First-principles data

1. WMoO6 (P21), +1.5% uniaxial strain along [010]: DFT (PBE) (remark: doubtful) energy relative to the unstrained cell 0.612 meV/atom, uniaxial stress, positive in tension 1.216 GPa
2. cubic LaAlO3 (Pm-3m), +0.8% biaxial strain in the (001) plane: r2SCAN+D4 energy relative to the unstrained cell 1.563 meV/atom, mean in-plane stress, positive in tension 3.160 GPa
3. Ruddlesden-Popper Sr2SnO4 (I4/mmm), +1% biaxial strain in the (001) plane: CHGNet 0.3.0 (machine-learned potential) energy relative to the unstrained cell 1.514 meV/atom, mean in-plane stress, positive in tension 1.507 GPa
4. ordered Si0.375Ge0.625 (Pmm2), -1.5% biaxial strain in the (100) plane: Tersoff (force field) energy relative to the unstrained cell 5.869 meV/atom, mean in-plane stress, positive in tension -2.975 GPa